Compound  Space group  System  Method  Remark  Result
Co5Pt6Cu  -  (010) film, about 11 Å thick ({110} on the underlying tetragonal axes)  HSE  doubtful: the cells may be in different spin or electronic states, so their differences needn't come from the stated change  density of states N(E) averaged over approximately EF ± 0.2 eV 0.308 states/eV per atom; spin polarization ratio near the Fermi energy -27.04 %; largest single-site spin moment (m_max) 2.589 Bohr magnetons
copper tin phosphide (Cu2SnP2)  P-3m1, No. 164  (10-11) facet, slab thickness = 5.9 Å  HISS  -  density of states N(E) averaged over approximately EF ± 0.2 eV 0.419 states/eV per atom
Au4Cu intermetallic  I4/mmm, No. 139  (110) facet, slab thickness = 8.1 Å  r²SCAN  -  density of states N(E) averaged over approximately EF ± 0.2 eV 0.298 states/eV per atom
hafnium titanium carbide (Hf4TiC5)  -  (100) surface slab, thickness ≈ 7 Å, indexed as {310} in the underlying cubic cell  r²SCAN  -  density of states N(E) averaged over approximately EF ± 0.2 eV 0.102 states/eV per atom
BaCuGa3  I4mm  (100) surface, 6.6 Å film  HSE  -  density of states N(E) averaged over approximately EF ± 0.2 eV 0.480 states/eV per atom
Y6RuGa2 intermetallic  P-62m, No. 189  (10-10) facet, slab thickness = 20.0 Å  optPBE-vdW  -  density of states N(E) averaged over approximately EF ± 0.2 eV 1.171 states/eV per atom
MgScHfFe  P4mm  (110) surface, 8.6 Å film  r2SCAN+rVV10  -  density of states N(E) averaged over approximately EF ± 0.2 eV 0.675 states/eV per atom
Ti4C2PSe(11-20) surface  P-6m2, No. 187  slab thickness = 4.8 Å  GGA-PBEsol  -  density of states N(E) averaged over approximately EF ± 0.2 eV 0.627 states/eV per atom